Computed values

Q: What does DD-r²SCAN give for a selenium-for-oxygen substitution in monoclinic hafnium dioxide (oxygen site having 4 hafnium neighbours, mean distance 2.20 Å, excess of spin-up over spin-down worth 0 μB at charge +6 and 1 μB at charge +5, charge +6 relaxed to a metastable form) (remark: it has rearranged away from the named sites; a lower electronic state was found; one charge is never the lowest (negative U); an unsure charge correction; the carrier changes its orbital on the way; one vibration describes it poorly; the host also self-traps holes; such barriers missed their lab check, and real ones can be far lower)?
A: The classical hole capture barrier at charge +5 from the configuration coordinate diagram is 0.33 eV and the ΔE<sub>b</sub> for h⁺ capture (Marcus), initial charge state +5 is 0.27 eV.

Task: estimate the HSE06 result for an oxygen vacancy next to a tin-for-gallium substitution in IGZO (InGaZnO<sub>4</sub>) (P2/m) (cations ordered, O site, first shell of 2 Ga + 2 Zn with mean distance 1.99 Å, m<sub>tot</sub> = 0 μB at q = +3 and 1 μB at q = +2, metastable (not lowest-energy) state at q = +3) (remark: one charge is never the lowest (negative U); the pair isn't bound at some charges; from an extrapolated curve; such barriers missed their lab check, and real ones can be far lower).
Answer: classical thermal barrier for electron capture from the 1D configuration-coordinate model, starting charge state +3 0.09 eV

Q: What does HSE06 give for a rhodium-for-zirconium substitution in baddeleyite (zirconium oxide) (total magnetic moment 0 μB for q = -1 and 1 μB for q = -2) (remark: one charge is never the lowest (negative U); such barriers missed their lab check, and real ones can be far lower)?
A: The classical thermal barrier for electron capture from the 1D configuration-coordinate model, starting charge state -1 is 0.00 eV and the Marcus barrier for electron capture in charge state -1 is 0.00 eV.

Q: What does HISS give for a nitrogen substitutional in diamond cubic silicon (Fd-3m) (total magnetic moment 1 μB for q = 0 and 0 μB for q = -1) (remark: from an extrapolated curve; such barriers missed their lab check, and real ones can be far lower)?
A: The classical hole capture barrier at charge -1 from the configuration coordinate diagram is 0.62 eV.